First-principles data

Compound; Space group; Case; Theory; Remark; Result
Ba2Ge2Te5(1 0 0) surface; Pna2_1, No. 33; terminated by Te over Ge and Te, from the bulk band edges; r2SCAN+rVV10; -; ionization potential 5.04 eV
C8H8O2; P2_1/c, No. 14; oxygen-site nitrogen (NO), site 4e at 0.24 0.72 0.47; HSE06; -; "transition level above valence band (0/-1) 2.06 eV; transition level below conduction band (0/-1) 1.63 eV"
GaAlSb2; I-42d, No. 122; interstitial hydrogen atom (H_i), in the growth that favours it most; r2SCAN+rVV10 with HSE06 band edges; -; formation energy with Fermi level in mid gap 1.58 eV
MgCdS2(0 0 1) surface; P-4m2, No. 115; terminated by a half-occupied layer of Cd over S, from the bulk band edges; r2SCAN; -; ionization potential 6.19 eV
Bi25GaO39; P1, No. 1; gallium-site nickel (NiGa); r2SCAN with HSE06 band edges; -; emission width at 300 K (hole capture at charge -1) 0.57 eV
HfZrO4; Pc, No. 7; strontium–magnesium complex (SrHf–MgHf), an ordered alloy; HSE06; -; "net spin moment (charge 0) 0 μB; net spin moment (charge -4) 0 μB"
Ba(NO3)Cl(1 0 0) surface; Pnma, No. 62; terminated by O over a half-occupied layer of N, 2 O, Cl and Ba; r2SCAN; -; surface energy 0.38 J/m²
Cu2CdGeTe2S2; C2; self-trapped electron; r2SCAN; no self-trapped carrier was found; trapping energy 0.00 eV